Calculated properties

| Crystal | Symmetry | System | Theory | Strain normal to the (010) plane [%] |
|---|---|---|---|---|
| Mg4YSc3Ir2 | Amm2 | -2.25% biaxial strain in the (010) plane | r2SCAN meta-GGA | 2.441 |